First-principles data

* 4H-SiC (P63mc), Si on C's site next to interstitial O, 4H polytype, charge +1, spin 1/2, on the quasi-cubic site of C, about C1 symmetry, nucleus: C with 4 Si at 1.89 to 1.91 Å, 2.88 Å from the atom with the most spin: DD-PBE0 on HSE06 geometries (remark: this charge is never the stable one) isotropic ¹³C hyperfine coupling a 81.2 MHz, axial ¹³C hyperfine coupling b (A∥ = a + 2b) 13.9 MHz, net spin on the atom (in its Voronoi cell) 0.149 electrons
* cubic diamond (C), substitutional W atom, charge -1, spin 1/2, about D2d symmetry, nucleus: C with 4 C at 1.53 to 1.55 Å, 4.38 Å from the atom with the most spin, mean of 4 alike: HSE06 isotropic ¹³C hyperfine coupling a 3.40 MHz, axial ¹³C hyperfine coupling b (A∥ = a + 2b) 0.25 MHz, net spin on the atom (in its Voronoi cell) 0.001 electrons